1. (11-20) NiPdCo surface [P3m1], 6.5-Å-thick slab: PET-OMat-S (machine-learned potential) surface formation energy 1.85 J m-2
2. (10-10) TiSiC2 surface [P63mc], 14.0-Å-thick slab: PBE surface formation energy 1.90 J m-2